Calculated properties

## amorphous 1:1:4 indium-gallium-zinc oxide, Zn atom (bonded to 4 O; 3.88 Å from the defect) at an O vacancy (charge +2; the missing O was bonded to 2 In and 2 Zn; nearest metals Zn at 2.4 Å, In at 2.4 Å, In at 2.4 Å, Zn at 2.9 Å and Zn at 3.4 Å)
HSE06 on r²SCAN geometries results
remark: such values missed their lab check; a learned potential made the glass; the sign means little, as η is near 1
quadrupole coupling C_Q of ⁶⁷Zn: -17.5 MHz

## otherwise H-covered 4H-SiC(11-20), reaction H(g) + SiH3* → SiH2* + H2(g) (abstraction by a radical) at a surface Si atom, a neighbouring C bears H, 1.07 nm² cell
HSE06-D3(BJ)//r²SCAN+rVV10 results
remark: not checked against measurements
reaction energy (from the separated reactants to the separated products): -0.78 eV

## electron-induced dipolar dissociation of gaseous BF$_3$(NH$_3$) into F⁻ and BF$_2$(NH$_3$)⁺
B2GP-PLYP-D3(BJ)//ωB97X-D3(BJ) results
remark: not checked against measurements; a structure keeps a stray imaginary mode
thermochemical threshold energy at 0 K: 9.29 eV

## clean Cu(111) surface, reaction Mo(cht)(CO)3 → C10H7MoO3* + H* (by C-H scission; Mo(cht)(CO)3 = tricarbonyl(cycloheptatriene)molybdenum), 0.88 nm² cell
optB88-vdW//r²SCAN+rVV10 results
remark: r2SCAN+rVV10 missed its lab check on barriers; crowded by its periodic images; the adsorbed molecule has a nearly broken bond
activation barrier (from the adsorbed state): 0.83 eV